{"compound": "Sc4NiPt3Se14", "space_group": "R-3m", "method": "mBEEF", "remark": "doubtful: it includes the strain energy of another functional's geometry", "energy of mixing from Sc2Ni2Se7 and Sc2Pt2Se7 in the Fd-3m structure [meV/atom]": 3.875}